[r²SCAN] Pb₃CGe₂ (space group Cm, no. 8): heat of formation = 0.71 eV/atom